Calculated properties

oxygen vacancy near the a-HfO$_2$/a-InGa$_3$Zn$_2$O$_8$ interface (0.9 Å deep in the a-HfO$_2$ layer measured from interface 2, bonded to 2 Hf and 1 Zn) was studied in HISS (remark: one site in one model; one charge is only metastable; not converged with the cell's size; a lower structure may be missing; the same calculation in HSE06 missed its lab check), where its transition level above valence band of amorphous InGa3Zn2O8 (+2/+1) equals 4.48 eV and its transition level above valence band of amorphous InGa3Zn2O8 (+2/0) equals 4.04 eV.
oxygen vacancy with 2 incorporated hydrogen atoms near the interface of amorphous Al$_2$O$_3$ on amorphous InGa$_3$Zn$_2$O$_8$ (depth in a-InGa$_3$Zn$_2$O$_8$ = 2.6 Å, relative to interface 1) was studied in DFT-HSE06 (remark: one site in one model; one charge is only metastable; the glass itself may hold the carrier; the passivant doesn't stay bonded at the defect; includes a wider rearrangement of the stack; an unsure charge correction; its depth differs with its charge; this method missed its lab check), where its transition level above valence band of amorphous InGa3Zn2O8 (+4/+3) equals 3.07 eV.